Q: What does r2SCAN meta-GGA give for Ni2Be9Si in R3m (no spin)?
A: The energy of formation is -0.2 eV/atom.

Task: estimate the DFT (PBEsol) result for cubic Mg3Ni4Al8 in Fm-3m.
Answer: energy of formation -0.3 eV/atom

Task: estimate the r2SCAN meta-GGA result for hexagonal Hf3Ru3Ge2Sb in P-62m.
Answer: energy of formation -0.7 eV/atom

Q: What does DFT (PBE) give for CsPdCrF6 in I-4m2?
A: The energy of formation is -2.2 eV/atom.

Q: What does r2SCAN+rVV10 give for RbAu3Te2 in P-3m1?
A: The energy of formation is -0.3 eV/atom.

Task: estimate the r2SCAN+rVV10 result for NaMg2InTe4 in I-42m.
Answer: energy of formation -0.9 eV/atom

Task: estimate the r2SCAN0 result for CsCl-type cesium bromide.
Answer: energy of formation -2.1 eV/atom
When it is measured, the formation enthalpy is -405.8 kJ/mol (298 K).

Task: estimate the r2SCAN+U result for Ruddlesden–Popper Sr2FeO3F.
Answer: energy of formation -2.9 eV/atom

Q: What does r2SCAN meta-GGA give for monoclinic RbKSrWO5 in C2/m?
A: The energy of formation is -2.5 eV/atom.

Q: What does r2SCAN meta-GGA give for tetragonal KCo2Sn2 in I4/mmm?
A: The energy of formation is 0.1 eV/atom.

Task: estimate the r2SCAN meta-GGA result for monoclinic CsAg2F7 in C2/c (spin-restricted).
Answer: energy of formation -1.6 eV/atom

Task: estimate the DFT (PBE) result for orthorhombic MnNi5Pd2 in Immm.
Answer: energy of formation 0.0 eV/atom

Task: estimate the r2SCAN meta-GGA result for tetragonal Sc2Ir5AlB2 in P4/mbm.
Answer: energy of formation -1.0 eV/atom

Task: estimate the r2SCAN meta-GGA result for tetragonal Mn2Ir4P in I4/mmm.
Answer: energy of formation -0.4 eV/atom

Q: What does r2SCAN meta-GGA give for tetragonal Ba2Eu2Cu2Ti2O11 in P4/mmm?
A: The energy of formation is -2.8 eV/atom.

Task: estimate the r2SCAN meta-GGA result for tetragonal MoAl in P4/nmm.
Answer: energy of formation -0.3 eV/atom